Calculations on CdSnTe<sub>3</sub>(11-20) surface (R3m, #160) (6.5 Å film) with LDA yield an E<sub>vac</sub> − E<sub>CBM</sub> of 5.00 eV.